| compound | symmetry | method | remark | result |
|---|---|---|---|---|
| Ti2RhPtSi2 | P-6m2 | DFT-r2SCAN | - | V/N 14 Å^3/atom |
| Ce2AuZnSi2 | P-6m2 | DFT-HSE06 | doubtful | V/N 22 Å^3/atom |
| AlNiF6 | R-3 | PET-OMat-S (machine-learned potential) | - | lowest zone-centre optic mode frequency (negative when imaginary) 138.0 cm^-1 |
| PdAg7 | Fm-3m | DFT-HSE06 | - | V/N 17 Å^3/atom |